First-principles data

Hf2SnSe6 (hafnium tin selenide) (Immm), P = 4 GPa by PBE => lattice parameter a 4.835 Å, lattice parameter b 6.720 Å, c-axis lattice parameter 12.87 Å, ρ_calc 7.538 g/cm3, ⟨dNN⟩ 2.751 Å, shortest Se–X distance (X in the first shell) 2.674 Å
MoIr intermetallic (R-3m), under biaxial strain of +4.5% in the (0001) plane by PBEsol => lattice parameter a 2.855 Å, c-axis lattice parameter 13.24 Å, ρ_calc 15.35 g/cm3, ⟨dNN⟩ 2.755 Å, shortest Ir–X distance (X in the first shell) 2.755 Å, largest Ir–ligand distance in the first coordination shell 2.855 Å
Ti3CrMo2N6 (titanium chromium molybdenum nitride) (P-6) by PBEsol => lattice parameter a 5.000 Å, c-axis lattice parameter 5.531 Å, ρ_calc 6.538 g/cm3, ⟨dNN⟩ 1.987 Å
Sn3PbTe4 (tin lead telluride) (Pm-3m) by PBE => lattice parameter a 6.453 Å, ρ_calc 6.635 g/cm3, ⟨dNN⟩ 3.227 Å
CuFeZr2F11 (copper iron zirconium fluoride) (C2/m) by PBE+U => lattice parameter a 9.092 Å, lattice parameter b 6.946 Å, c-axis lattice parameter 7.879 Å, angle β between the conventional lattice vectors a and c 116.9 degrees
TaSSe (P6_3mc) by PBE+D3(BJ) => lattice parameter a 3.361 Å, c-axis lattice parameter 12.08 Å, ρ_calc 8.205 g/cm3, ⟨dNN⟩ 2.508 Å
Mn2BiSbO6 (R3), under biaxial strain of +2.25% in the (0001) plane by PBEsol => lattice parameter a 5.644 Å, c-axis lattice parameter 13.48 Å, ρ_calc 7.191 g/cm3, ⟨dNN⟩ 2.034 Å, shortest O–X distance (X in the first shell) 1.958 Å, largest O–ligand distance in the first coordination shell 2.129 Å
LiSbO2 (P3m1), P = 2 GPa by PBE+D3(BJ) => lattice parameter a 3.812 Å, ρ_calc 4.663 g/cm3, ⟨dNN⟩ 2.098 Å, dilatation ΔV/V -3.360 %